Simulation summary

* ZnSeO4 (P2/c): DFT-PBE E_form -0.73 eV atom⁻¹ [measured: ZnSeO4 (phase not stated): formation enthalpy = -664.73 kJ/mol (298.15 K, solution calorimetry)]
* TiS2 (titanium sulfide), two-dimensional structure, fixed TiSe2 cell: DFT-HSE06 E_vac − E_CBM 5.39 eV
* Eu2SSe (R-3m): DFT-PBE net magnetic moment μ 3.49 μ_B/atom
* CaGa2As2 (calcium gallium arsenide) (R-3m), ε_[11-20] = +2%, uniaxial: PBE+D3(BJ) energy relative to the unstrained structure 2.766 meV/atom, tension-positive uniaxial stress 1.916 GPa